Computed values

1. amorphous Al2O3 with 7.2 F per nm², surface Al atom (bonded to 3 O and F, and to C of the adsorbate; 1.4 Å below the adsorbate-free surface's top heavy atom) beside reacted GaMe3 (split into C2H6Ga (on F) and CH3 (on Al)), coverage 0.90 per nm²: HSE06 ΔSCF on r²SCAN+rVV10 geometries (remark: its lab check passed, but had no case like this; one small patch, and a learned potential made the glass; the surface is metastable, as it has a lower form; its calibration, in a metal, may not carry over; other products may be lower) EB(Al 2p3/2) (adsorbate-free surface E_vac = 0, calibrated to one experimental line) 81.00 eV